According to r²SCAN, one additional Mo atom in an H-free amorphous SiOC network with 9% C (in the 0 charge state, mean over the most stable site of each cell) (remark: the glass is a bond-switching model) has an atoms-in-molecules (AIM) charge on Mo of 1.08 e and a net spin magnetization of 4 μB.
According to HSE06 ΔSCF on r2SCAN+rVV10 geometries, a surface Ga atom (bonded to 3 O, and to O of the adsorbate; 2.0 Å below the adsorbate-free surface's top heavy atom) beside intact adsorbed hexafluoroacetylacetone (enol) on bare amorphous InGaZnO4 (coverage 0.86 per nm²) (remark: its lab check passed, but had no case like this; one small patch, and a learned potential made the glass; at best metastable, as a reacted form is lower; a bond of the surface opens) has an E_B(Ga 2p3/2) − E_B(substrate Ga 2p3/2) of 0.70 eV.
According to scalar-relativistic r2SCAN, the sodium–niobium neutral-atom pair in isolation (lowest-energy state found, separate α and β spatial orbitals) has a ⟨S²⟩ at 1.1 Å of 6.19, a ⟨S²⟩ at 1.2 Å of 6.18, a ⟨S²⟩ at 1.3 Å of 6.17, a ⟨S²⟩ at 1.4 Å of 6.18, a ⟨S²⟩ at 1.5 Å of 6.20 and a ⟨S²⟩ at 1.6 Å of 6.22.
According to ωB97X-D3(BJ), gaseous SiEt(NMe2)3⁺ (doublet, cation of: tris(dimethylamino)(ethyl)silane) has a distance from central Si to ligand C of 1.847 Å, a smallest silicon–nitrogen internuclear separation (central atom to ligand) of 1.686 Å, a maximum centre-to-ligand Si–N distance of 1.772 Å, a smallest carbon–silicon–nitrogen angle of 111 °, a maximum C-Si-N angle of 117 ° and a smallest nitrogen–silicon–nitrogen angle of 95 °.
According to RPBE//r2SCAN+rVV10, butanoic acid adsorbed on bare (110) face of tungsten (1.13 nm² supercell) (remark: not checked against measurements; the adsorbed molecule has a nearly broken bond) has a molecular ΔE_ads (negative for binding) of -0.45 eV.
According to r2SCAN ΔSCF, a Ga atom (neighbours O at 1.80, 1.83, 1.86 and 2.10 Å; nearest metal In at 2.92 Å; 3.09 Å from the defect) at an O vacancy (charge +2; the missing O was bonded to 2 In and 1 Ga; nearest metals In at 2.5 Å, In at 2.6 Å, Ga at 2.9 Å, Ga at 3.1 Å and In at 3.5 Å) in amorphous In-Ga oxide (In:Ga = 3:1) (remark: not checked against measurements; a learned potential made the glass; without the cell's charged background, about 0.2 eV higher per unit of positive charge) has a XPS chemical shift ΔE_b of the Ga 2p level relative to its mean in the defect-free film of 0.29 eV.
At the binary-encounter-Bethe (BEB) theory on Hartree-Fock orbitals with an ωB97M-V threshold level, gaseous Sb(NH2)2 (name: diamidoantimony) (remark: not checked against measurements) shows a maximum total electron-impact ionization cross section of 9.83 Å² and an electron energy at which the ionization cross section peaks of 66 eV.
At the ωB97M-V//r2SCAN+rVV10 level, the reaction N-H* + N-SiH2Cl* → (N)2SiH2* + HCl (later ligand exchange; following N-H* + SiH2Cl2 → N-SiH2Cl* + HCl; the grafted Si is bonded to one NH of the surface) on β-Si₃N₄(0001) surface with 6.0 NH₂/nm² and 6.0 NH/nm² (1.50 nm² surface cell) (remark: r2SCAN+rVV10 missed its lab check on barriers; may be largely strain; other bonds change too) shows a reverse reaction barrier relative to the adsorbed product state of 0.84 eV and an overall energy barrier including desorption (largest rise from any state to a later one) of 1.86 eV.